[ωB97X-D3(BJ)] gaseous CHFI⁺, singlet, cation of: fluoroiodomethyl radical: ZPE = 0.491 eV
[ωB97X-D3(BJ)] gaseous CuCp(C2Me2)⁺, doublet, cation of: (2-butyne)(cyclopentadienyl)copper: ZPE = 4.594 eV
[ωB97X-D3(BJ)] gaseous SnH2(iPr)⁻, singlet, anion of: dihydrido(isopropyl)tin: ZPE = 2.824 eV
[ωB97X-D3(BJ)] gaseous Ru(CO)4(OH2)⁻, doublet, in loosely held pieces, anion of: aquatetracarbonylruthenium: ZPE = 1.483 eV
[ωB97X-D3(BJ)] gaseous Ti(NCO)(OMe)3⁻, doublet, anion of: (isocyanato)trimethoxotitanium: ZPE = 3.694 eV
[ωB97X-D3(BJ)] gaseous SnMe3(NHMe), name: trimethyl(methylamido)tin: ZPE = 4.414 eV
[ωB97X-D3(BJ)] gaseous TaF5(NCMe), name: (acetonitrile)pentafluorotantalum: ZPE = 1.601 eV
[ωB97X-D3(BJ)] gaseous Si(NH2)(OMe)2⁺, singlet, cation of: amidodimethoxosilicon: ZPE = 3.097 eV
[ωB97X-D3(BJ)] gaseous RuCl3⁺, triplet, cation of: ruthenium trichloride: ZPE = 0.112 eV
[ωB97X-D3(BJ)] gaseous RhCp(CO)(SMe2)⁺, doublet, cation of: carbonyl(cyclopentadienyl)(dimethyl sulfide)rhodium: ZPE = 4.690 eV
[ωB97X-D3(BJ)] gaseous GaMe2(SH), name: dimethyl(sulfanyl)gallium: ZPE = 2.221 eV
[ωB97X-D3(BJ)] gaseous RuCpMe⁻, doublet, anion of: (cyclopentadienyl)(methyl)ruthenium (remark: a ground state's spin is unsure): ZPE = 3.187 eV
[ωB97X-D3(BJ)] gaseous Sn(OH)(acac)⁻, doublet, anion of: (acetylacetonato)(hydroxo)tin: ZPE = 3.356 eV
[ωB97X-D3(BJ)] gaseous Bi(OtBu)3, name: tris(tert-butoxo)bismuth: ZPE = 10.307 eV
[ωB97X-D3(BJ)] gaseous BeMe, name: methylberyllium: ZPE = 0.956 eV, lowest harmonic frequency = 583 cm^-1, highest harmonic vibrational frequency = 3112 cm^-1
[ωB97X-D3(BJ)] gaseous Ge(NH2)⁻, triplet, anion of: amidogermanium: ZPE = 0.649 eV
[ωB97X-D3(BJ)] gaseous PS2, name: phosphorus disulfide: ZPE = 0.103 eV
[ωB97X-D3(BJ)] gaseous TiCl2(NH2)2⁻, doublet, anion of: diamidodichlorotitanium: ZPE = 1.386 eV
[ωB97X-D3(BJ)] gaseous SiHMeCl2⁻, doublet, anion of: dichloro(methyl)silane (remark: the ion is at best metastable): ZPE = 1.285 eV, lowest harmonic frequency = 97 cm^-1, highest harmonic vibrational frequency = 3148 cm^-1
[ωB97X-D3(BJ)] gaseous Sn(tBu)⁻, triplet, anion of: (tert-butyl)tin: ZPE = 3.254 eV
[ωB97X-D3(BJ)] gaseous NiO(OH), name: hydroxooxonickel: ZPE = 0.383 eV
[ωB97X-D3(BJ)] gaseous TiCpCl, name: chloro(cyclopentadienyl)titanium: ZPE = 2.318 eV
[ωB97X-D3(BJ)] gaseous AsO2, name: arsenic dioxide: ZPE = 0.131 eV
[ωB97X-D3(BJ)] gaseous Ir(O2CH)2⁻, singlet, anion of: bis(formato)iridium (remark: a ground state's spin is unsure): ZPE = 1.302 eV
[ωB97X-D3(BJ)] gaseous SnClI⁻, doublet, anion of: chloroiodotin: ZPE = 0.033 eV
[ωB97X-D3(BJ)] gaseous SiMe2(tBu)⁻, singlet, anion of: (tert-butyl)dimethylsilicon: ZPE = 5.266 eV
[ωB97X-D3(BJ)] gaseous Ni(OAc)2, name: bis(acetato)nickel (remark: a ground state's spin is unsure): ZPE = 2.832 eV
[ωB97X-D3(BJ)] gaseous NHF2⁻, doublet, in loosely held pieces, anion of: difluoroamine: ZPE = 0.380 eV
[ωB97X-D3(BJ)] gaseous RhCp(CO)(SMe2)⁻, doublet, anion of: carbonyl(cyclopentadienyl)(dimethyl sulfide)rhodium: ZPE = 4.541 eV
[ωB97X-D3(BJ)] gaseous MgCl(NHMe), name: chloro(methylamido)magnesium: ZPE = 1.491 eV, lowest harmonic frequency = 76 cm^-1, highest harmonic vibrational frequency = 3599 cm^-1
[ωB97X-D3(BJ)] gaseous GeF2⁺, doublet, cation of: difluorogermylene: ZPE = 0.110 eV
[ωB97X-D3(BJ)] gaseous YH2⁻, singlet, anion of: yttrium dihydride: ZPE = 0.180 eV